Simulation summary

According to r2SCAN+rVV10, In$_2$SnBi$_2$ [#12] has a shear modulus of 8 GPa and an elastic modulus of 22 GPa. According to r²SCAN, ThCo$_2$Sn$_2$ [#129] has a shear modulus of 38 GPa and an elastic modulus of 102 GPa. At the r²SCAN level, ScNiAsO [P4/nmm] shows a shear modulus of 23 GPa and an elastic modulus of 64 GPa. At the r²SCAN level, Co$_7$Ga$_3$ [#12] shows a shear modulus of 89 GPa and an elastic modulus of 230 GPa. At the r2SCAN+rVV10 level, TbRhCd2 [Cmcm] shows a shear modulus of 31 GPa and an elastic modulus of 84 GPa. According to r²SCAN, Zr$_4$PdSi [#124] has a shear modulus of 51 GPa and an elastic modulus of 136 GPa. According to r²SCAN, TiCo$_4$Al$_3$ [#139] has a shear modulus of 123 GPa and an elastic modulus of 299 GPa. According to r²SCAN, Ta$_{16}$CdC$_8$As$_7$ [#187] has a shear modulus of 130 GPa and an elastic modulus of 328 GPa. According to r²SCAN, Sr$_2$CuO$_2$Cl [#166] has a shear modulus of 21 GPa and an elastic modulus of 55 GPa. At the r²SCAN level, DyCu7Al5 [No. 44] shows a shear modulus of 57 GPa and an elastic modulus of 147 GPa. According to r2SCAN+U, Ca$_2$VO$_4$ [#14] has a shear modulus of 35 GPa and an elastic modulus of 93 GPa. At the r2SCAN+rVV10 level, K2SnSb2Se6 [P-3] shows a shear modulus of 14 GPa and an elastic modulus of 36 GPa.